compound	case	theory	remark	log10(ν$_{des}$ / s⁻¹) of the gaseous product at 250 °C	log10 of the desorption rate constant of the gaseous product in s⁻¹ at 250 °C
hydrogen-passivated Si$_{0.5}$Ge$_{0.5}$(100)-(2×1) surface with a single H on every dimer atom	reaction Ge-H* + GeH4 → Ge-GeH3* + H2, 1.22 nm² supercell, gas pressure 10 Pa	transition-state theory on r2SCAN+rVV10	not checked against measurements; one random arrangement of the alloy	10.3	11.1